First-principles data

## [Cu(NH3)4(H2O)2]²⁺(aq), spin-1/2 octahedral complex
B3LYP-D4/C-PCM with no outer waters results
bond length from Cu to ammonia: 2.055 Å
bond length from Cu to water: 2.529 Å